r²SCAN predicts that a substitutional Ag impurity at the Sn site in Cu3Au-type Pt3Sn (1 in 8) has a length of lattice vector a of 4.017 Å, an avg. dopant–NN distance (12 neighbors) of 2.847 Å and a relative change in volume per atom of -0.591 %.
r2SCAN+rVV10 predicts that a neutral S monovacancy (site 3 of 5) in Hf3ZrS5Te3 in Pm, no. 6 (24-atom cell) (remark: doubtful: the moment doesn't fit the electron count, so bands are partly filled on this k-mesh) has a total spin moment per cell of 1.327 Bohr magnetons and a largest local spin magnetic moment μ_spin of 0.160 Bohr magnetons.
PBEsol predicts that PdAu2Sn4(0 1 0) surface in C2/m, no. 12 (4.2 Å film) has a surface energy per unit area of 0.77 J m-2.
PBEsol gives a neutral Cu vacancy in Cs4AuCuAs2 in C2/m (32-atom cell) (remark: doubtful) a total spin moment per cell of 0.193 Bohr magnetons and a largest local spin magnetic moment μ_spin of 0.032 Bohr magnetons.
MS0 gives the (100) surface of Mg3SnSe4 in I-42m (6.1 Å film) an E_vac − E_CBM of 4.12 eV.
SevenNet-l3i5 (machine-learned potential) gives Na2TlPO4 in I-42m, no. 121 a formation energy from the elements of -1.96 eV atom⁻¹.
r²SCAN gives the (110) surface of YHf4Ru5 in P4/mmm (6.9 Å film) an electron work function of 4.31 eV.
r²SCAN predicts that Ti3Au4(1 0 0) surface in I4/mmm, no. 139 (6.7 Å film) (remark: doubtful) has a mean distance to the closest neighbouring atom of 2.688 Å, a slab thickness between the outermost nuclei of 5.141 Å and a minimum interatomic distance of 2.666 Å.
LDA gives Si substituting for Sb (3-fold site) in stibnite Sb2S3 in Pnma (1 in 16) (remark: doubtful: it includes the strain energy of another functional's geometry) an energy of substitution of 0.46 eV.
r²SCAN gives TlAlPo2 in I4/mcm, no. 140 a volume of 34.0 Å³/atom.
LDA predicts that PdAuCu4Al6 in I4/mmm, no. 139 (remark: doubtful: it includes the strain energy of another functional's geometry) has a formation energy referenced to the P4/mmm phases of PdCu2Al3 and AuCu2Al3 of 1.430 meV per atom.
PET-OMat-S (machine-learned potential) gives Pt3Ni7 in C2/m a volume of 12.4 Å³/atom.
SG4 gives a thin (10-10)-oriented layer of Y3RhGa3Sn2 (about 12 Å thick (on the ordered crystal's own axes)) an electron work function of 3.31 eV.
MS2 gives an ultrathin sheet of SnGeSSe in P21/m, no. 11 (2 layers) a calculated band gap of 0.96 eV.
optB88-vdW predicts that a substitutional Sb impurity at the Ge site (4-fold site) in BaIrGe3 in I4mm, no. 107 (1 in 15) (remark: doubtful: it includes the strain energy of another functional's geometry) has an energy of substitution of 0.15 eV.
r2SCAN+D3(BJ) gives a substitutional C impurity at the P site in NiAs-type aluminum phosphide (1 in 18) a DOS near EF (about ±0.4 eV) of 0.220 states/eV per atom.
PBEsol predicts that a substitutional Y impurity at the Ca site in CaNiO3 in R-3c, no. 167 (1 in 8) has an energy of substitution of -3.62 eV.
HSE06 predicts that a neutral Rb monovacancy (site 2 of 2) in Rb2TlInO4 in P2/m, no. 10 (32-atom cell) has a calculated largest energy gap near the Fermi level of 1.921 eV, a calculated E_LUMO − E_HOMO of 0.188 eV, a total spin moment per cell of 1 Bohr magnetons and a largest local spin magnetic moment μ_spin of 0.189 Bohr magnetons.
HSE06 predicts that KLiO(0 1 0) surface in Cmce, no. 64 (9.5 Å film) has a surface energy per unit area of 0.88 J m-2.
HSE06 predicts that CoPt5(10-10) surface in P-62m, no. 189 (4.1 Å film) has a calculated band gap of 0.00 eV.
r²SCAN gives a neutral Al vacancy in MnAlSi in Pnma (24-atom cell) (remark: doubtful) an average displacement of first-nearest-neighbor atoms away from the defect site of -0.054 Å and a largest atomic shift in the host crystal of 0.269 Å.
HSE06 gives a substitutional As impurity at the Se site (next to 1 Mo and 2 Ti) in a sheet of TiMoSe4 (12.5% As) a DOS near EF (about ±0.4 eV) of 0.314 states/eV per atom.
MS-B86bl gives Au4Sn2Bi3(1 0 0) surface in C2/m, no. 12 (11.8 Å film) an electron work function of 4.08 eV.
r2SCAN+SOC predicts that HfTaSi(1 0 0) surface in P4/nmm, no. 129 (7.6 Å film) has a DOS near EF (about ±0.2 eV) of 0.986 states/eV per atom.